At the DD-r2SCAN level, the Si vacancy in quartz (SiO<sub>2</sub>) in P3<sub>2</sub>21, #154 (total magnetic moment 1 μB for q = -3 and 0 μB for q = -4, metastable configuration at q = -3) (remark: an unsure charge correction) shows a (3-/4-) transition level above the valence band of 7.08 eV and a (3-/4-) transition level below the conduction band of 3.50 eV.
At the HSE06 level, a Mo interstitial defect in AlSb (remark: a lower state may be missing; spin-orbit coupling matters here, and is left out; less sure for a partly filled d or f shell; this method missed its lab check) shows a (+/0) donor level above the valence band of 0.53 eV and a (+/0) donor level below the conduction band of 1.23 eV.
At the G0W0 from r2SCAN + r2SCAN relaxation energies level, a Ni interstitial defect in hexagonal La<sub>2</sub>O<sub>3</sub> (remark: a lower state may be missing; less sure for a partly filled d or f shell; r2SCAN misplaces the host's 4f levels; the host's gap may be too narrow; not converged with the cell's size; not checked against measurements) shows a (+/0) donor level above the valence band of 3.09 eV and a (0/2-) transition level above the valence band of 4.98 eV.
According to HSE06, Zn substituting for Si in 3C-SiC (energetically preferred configuration in each charge state) (remark: not checked against measurements) has a (0/-) acceptor level above the valence band of 0.81 eV, a pressure coefficient of the (0/-1) transition level relative to the valence band maximum of 3 meV/GPa and a pressure dependence of the (0/-1) level depth below E<sub>C</sub>, d(E<sub>C</sub> − E<sub>T</sub>)/dP of -5 meV/GPa.
According to HSE06, Ta substituting for Ge in orthorhombic GeSe (remark: spin-orbit coupling matters here, and is left out; less sure for a partly filled d or f shell; a charge may not be stable) has a (3+/2+) triple donor level above the valence band of 0.27 eV, a (3+/2+) triple donor level below the conduction band of 1.10 eV, a (2+/+) double donor level above the valence band of 0.38 eV, a (2+/+) double donor level below the conduction band of 0.99 eV, a (+/0) donor level above the valence band of 0.60 eV and a (+/0) donor level below the conduction band of 0.77 eV.
At the DD-RSH-CAM level, F substituting for Ge in zincblende GeSi in F-43m, #216 shows a (+/0) donor level above the valence band of 0.14 eV, a (+/0) donor level below the conduction band of 0.87 eV, a (0/-) acceptor level above the valence band of 0.41 eV and a (0/-) acceptor level below the conduction band of 0.60 eV.
According to r2SCAN with HSE06 band edges, Ru substituting for Ge in alpha-quartz GeO<sub>2</sub> in P3<sub>1</sub>21, #152 (remark: not converged with the cell's size; less sure for a partly filled d or f shell; an unsure finite-size correction; the carriers may be the host's own; a charge may not be stable; the host's gap may be too narrow) has a (3+/2+) triple donor level above the valence band of 0.44 eV and a (3+/2+) triple donor level below the conduction band of 5.05 eV.
At the r2SCAN+rVV10 level, Sn_ad on free-standing ML SnO (remark: such values missed their lab check) shows a (2+/+) double donor level above the valence band of -0.19 eV, a (2+/+) double donor level below the conduction band of 3.61 eV, a vacuum-aligned ε(+2/+1) of -6.04 eV, a (+/0) donor level above the valence band of 1.53 eV, a (+/0) donor level below the conduction band of 1.89 eV and a vacuum-aligned ε(+1/0) of -4.32 eV.
According to DD-RSH-CAM, interstitial Ta in GeSi3 in P-4m2 (an ordered alloy) (remark: a lower state may be missing; spin-orbit coupling matters here, and is left out; less sure for a partly filled d or f shell; a charge may not be stable; this method missed its lab check) has a (2+/+) double donor level above the valence band of 0.20 eV and a (2+/+) double donor level below the conduction band of 0.70 eV.
At the HSE06 level, Se substituting for O in MgO (remark: the carriers may be the host's own; a charge may not be stable; the host's gap may be too narrow) shows a (4+/+) transition level above the valence band of 0.54 eV and a (4+/+) transition level below the conduction band of 5.99 eV.
At the HSE06 level, a Zn interstitial defect in Cu<sub>2</sub>O in Pn-3m, #224 (remark: a lower state may be missing; the guest may have taken a host atom's site; spin-orbit coupling matters here, and is left out; this method missed its lab check) shows a (2+/+) double donor level above the valence band of 0.78 eV and a (2+/+) double donor level below the conduction band of 1.25 eV.
At the DD-RSH-CAM level, P substituting for S in 2H-WS<sub>2</sub> in P6<sub>3</sub>/mmc, #194 (remark: may be too deep; this method missed its lab check) shows a (0/-) acceptor level above the valence band of 0.17 eV and a (0/-) acceptor level below the conduction band of 1.45 eV.
At the r²SCAN level, Rh on Zn's site in wurtzite ZnO in P63mc (net spin 2 μB at charge +1 and 3 μB at charge 0) (remark: this method missed its lab check) shows a (+/0) donor level above the valence band of 0.61 eV and a (+/0) donor level below the conduction band of 0.65 eV.
At the DD-r2SCAN level, a complex of Hf substituting for Al and the Al vacancy in AlN (energetically preferred configuration in each charge state) (remark: not checked against measurements) shows a (0/-) acceptor level above the valence band of 2.58 eV, a pressure coefficient of the (0/-1) transition level relative to the valence band maximum of 0 meV/GPa and a pressure dependence of the (0/-1) level depth below E<sub>C</sub>, d(E<sub>C</sub> − E<sub>T</sub>)/dP of 44 meV/GPa.
At the HISS level, a complex of Al substituting for Zn and the O vacancy in ZnGaInO<sub>4</sub> in P2/m, #10 (cation-ordered structure, O site coordinated by 3 In + 1 Zn (mean distance 2.12 Å), total magnetic moment 0 μB for q = +3 and 1 μB for q = +2) (remark: one charge is never the lowest (negative U); the pair isn't bound at some charges; this method missed its lab check) shows a (3+/2+) triple donor level above the valence band of 3.22 eV and a (3+/2+) triple donor level below the conduction band of 0.82 eV.
According to DD-RSH-CAM, Sn substituting for Ge in cristobalite-like GeSe<sub>2</sub> in I-42d, #122 has a (0/2-) transition level above the valence band of 2.49 eV and a (0/2-) transition level below the conduction band of 0.38 eV.